Simulation summary

Al₅CoNiTa in Pmm2 was studied in MACE-MPA-0 (machine-learned potential) (remark: without LO-TO splitting), where its highest phonon wavenumber at q = 0 (without LO–TO splitting) equals 383 1/cm.
C₁₆H₆Cl₂N₄ in P2₁/c (P = 1 GPa) was studied in PET-OMAD-S+D3(BJ) (machine-learned potential) (remark: without LO-TO splitting), where its highest phonon wavenumber at q = 0 (without LO–TO splitting) equals 3109 1/cm.
Sc2SSe2 in Immm was studied in PET-OMat-S (machine-learned potential) (remark: without LO-TO splitting), where its highest phonon wavenumber at q = 0 (without LO–TO splitting) equals 285 1/cm.
Be₂BiP₃Sn₂ in C2 was studied in PBEsol (remark: without LO-TO splitting), where its highest phonon wavenumber at q = 0 (without LO–TO splitting) equals 576 1/cm.
Within PET-OMat-S (machine-learned potential), Al₂CoCuPt₂Ti₂ in P-4m2 (remark: not the ground state; without LO-TO splitting) is found to have a highest phonon wavenumber at q = 0 (without LO–TO splitting) of 315 1/cm.
Within HSE06, Al₄CuRh₃ in P4/mmm (remark: without LO-TO splitting) is found to have a highest phonon wavenumber at q = 0 (without LO–TO splitting) of 410 1/cm.
Within PET-OMat-S (machine-learned potential), Ta₂Ti₂W₃ in R-3m (remark: without LO-TO splitting) is found to have a highest phonon wavenumber at q = 0 (without LO–TO splitting) of 227 1/cm.
Within HSE06, Ni₆SbTa in P4/mmm (remark: without LO-TO splitting) is found to have a highest phonon wavenumber at q = 0 (without LO–TO splitting) of 256 1/cm.